Calculated properties

- B-doped a-Ti0.50Ge0.50/Ge contact (sample 3, dopant on Ge site 5 in the film, coordination 5 Ti + 3 Ge): HSE06 + SOC segregation energy relative to the bulk 0.34 eV, electron barrier height shift 0.027 eV
- oxygen on Rh_ML/Ru/Os(0001): r2SCAN (four layers) E_ads(O) at 1/4 ML -2.11 eV, ΔWF at 1/4 ML coverage 0.47 eV